Computed values

Task: estimate the PBEsol+U+D3(BJ)-ATM result for tetragonal Cu2ScLuO2Te2 (space group P4mm) (in the unit cell of LuScCu2O2Se2) (remark: without LO-TO splitting).
Answer: ω_max(Γ) 581 cm⁻¹